PBE+D3 gives N substituting for C (site 2 of 3) in 6H-SiC in P63mc (5.56% N) a computed largest energy gap near the Fermi level of 1.754 eV and a computed ε(lowest unoccupied) − ε(highest occupied) of 0.000 eV. When undoped SiC (6H, P63mc) is measured, the band gap is 3.0 eV (300 K).
PBEsol gives rhombohedral TlSbPBr in R3m an atomic volume of 27.3 Å³ per atom.
PET-MAD-S 1.6 (machine-learned potential) gives a two-dimensional structure of trigonal HfSeTe in P3m1 (number of layers: 1) (remark: doubtful: it includes the strain energy of another functional's geometry) a ΔH_f of -1.24 eV/atom.
PBE gives monoclinic Cd₃HgSb₄S₈Cl₄ in Pm a directional harmonic mean hole mass ⟨1/m_h*⟩⁻¹ of 1.886 m0 and a formation energy referenced to the Pnma phases of CdSbS₂Cl and HgSbS₂Cl of 1.963 meV/atom.
PBEsol predicts that As(Si) (next to 1 Ni, 5 Pt and 2 Si) in monoclinic NiPt₃Si₄ in Pm (dopant: As, 25%) has a DOS near E_F (about ±0.4 eV) of 0.336 states/eV per atom.
PBE gives the trigonal MgZnO₂(112̄0) surface in P3m1 (t_film = 4.9 Å) an ionization energy of 5.69 eV.
PBE predicts that the tetragonal CoIrSi₄(101) surface in P4/mmm (t_film = 6.4 Å) has a WF of 5.01 eV.
PBE+rVV10L gives AgCoGaO3 in Pmn21 a DOS near E_F (about ±0.4 eV) of 0.475 states/eV per atom, an electron spin polarization in an energy window around E_F of -85.60 % and a largest atomic spin magnetic moment of 2.541 μB.
PBE gives a neutral O interstitial in IrNiCuAl3 in P4mm (24-atom cell) a DOS near E_F (about ±0.4 eV) of 0.276 states/eV per atom.
LDA gives neutral S(Sn) (next to 5 S and 1 Se) in monoclinic TiSn₃S₆Se₂ in Cm (24-site supercell, all Δμ = 0 relative to the elemental phases) (remark: doubtful: it includes the strain energy of another functional's geometry) a ΔE_f of 2.19 eV.
PET-OMat-S (machine-learned potential) gives As substituting for C (next to 1 Si) in HfSiC2 in P3m1 (1 in 16) a substitution energy E_sub of 2.67 eV.
SCAN gives P(C) in trigonal Hf₃CN₂ in P3̄m1 (1 of 4 replaced) a DOS near E_F (about ±0.4 eV) of 0.272 states/eV per atom.
r²SCAN+D3(BJ) gives rhombohedral CdZnSSe in R3m an atomic volume of 23.6 Å³ per atom.
LDA predicts that the tetragonal MnCuCdAl(110) surface in P4mm (t_film = 8.0 Å) (remark: doubtful: it includes the strain energy of another functional's geometry) has a surface energy per unit area of 1.57 J/m^2.
PBEsol gives the rhombohedral Fe₃Ni₂(0001) surface in R3̄m (t_film = 8.1 Å) a WF of 3.93 eV.
PBEsol gives neutral Va(Si) in rhombohedral Ge₃Si₃N₈ in R3 (supercell size: 28 atoms) a total spin moment m_s of the cell of 4 μB and a largest atomic spin magnetic moment of 0.485 μB.